Task: estimate the r²SCAN result for RbTlBr3 [No. 148].
Answer: lattice parameter a 8.378 angstrom and unit cell dimension c 19.02 angstrom

Q: What does GGA-PBEsol give for a neutral Al-on-Zn antisite in Zn2In3AlO8 [R-3m] (28-atom cell, from the pure elements)?
A: The formation energy E_f is -1.80 eV.

Task: estimate the HSE result for selenium on the arsenic site in Ba2MgAs2 [No. 72] (1-in-12 replacement).
Answer: computed widest band gap in the vicinity of the Fermi level 1.291 eV and computed energy of the lowest unoccupied state relative to the highest occupied state 0.000 eV

Task: estimate the r²SCAN result for CaV2B6 [No. 71].
Answer: ρ_calc 3.954 g/cm^3, mean nearest-neighbour distance 1.988 angstrom, lattice parameter a 3.088 angstrom, unit cell dimension b 6.794 angstrom, unit cell dimension c 8.280 angstrom and V–neighbour distance averaged over the 10 closest atoms 2.216 angstrom

Task: estimate the PET-MAD-S 1.6 (machine-learned potential) result for Pt7Ag2 [No. 162].
Answer: cell volume per atom 15.8 Å3/atom

Q: What does r²SCAN give for tellurium on the sulfur site (next to 1 Ca and 3 Mo) in CaMo6S8 [No. 148] (1-in-16 replacement) (remark: doubtful: the average over energy may be far from the value at the Fermi level itself, and can even change the other way)?
A: The density of states N(E) averaged over approximately EF ± 0.4 eV is 0.449 states/eV per atom.

Q: What does HSE12s give for MgAg2GeO4 [No. 82]?
A: The computed electronic band gap is 2.22 eV.

Q: What does GGA-PBEsol give for ErMn2Si2(100) [No. 139] (slab thickness = 3.8 Å)?
A: The computed electronic band gap is 0.00 eV.

Q: What does HSE06+D3 give for In2Ga2S3Se [Cm]?
A: The mean spacing of neighbouring layers is 8.204 angstrom.

Task: estimate the r²SCAN result for antimony on the silicon site (site 1 of 3) in ordered Ge0.75Si0.25 [No. 143] (Sb doping level: 11.1%).
Answer: lattice parameter a 6.886 angstrom, unit cell dimension c 6.573 angstrom, doped-site bond distance d_avg, averaged over the 4 nearest neighbours 2.614 angstrom and ΔV_atom/V_atom 2.081 %

Q: What does r²SCAN give for the (10-10) surface of Ti2Co3Ge [P63/mmc] (8.3 Å film)?
A: The mean nearest-neighbour distance is 2.403 angstrom, the z_max − z_min of the slab's atomic positions is 7.187 angstrom and the shortest interatomic distance d_min is 2.208 angstrom.

Task: estimate the PET-MAD-S 1.6 (machine-learned potential) result for WRh2 [No. 141].
Answer: lowest q = 0 optical phonon frequency ν_opt (minus sign if imaginary) 85.67 cm^-1

Task: estimate the r2SCAN-L result for neutral interstitial silver in LaAgGa2Al [No. 119] (pure-element reservoirs, 25-atom supercell) (remark: doubtful: it includes the strain energy of another functional's geometry).
Answer: formation energy E_f 2.89 eV

Q: What does r2SCAN+rVV10 give for zirconium on the niobium site in niobium oxide arsenate [No. 85] (1-in-4 replacement)?
A: The computed widest band gap in the vicinity of the Fermi level is 3.316 eV.

Q: What does EAM (force field) give for CoAl3 [P-3m1]?
A: The bulk modulus is 101 GPa.

Q: What does GGA-PBEsol give for BaFeTeO6 [No. 149] (remark: doubtful)?
A: The bulk modulus is 101 GPa.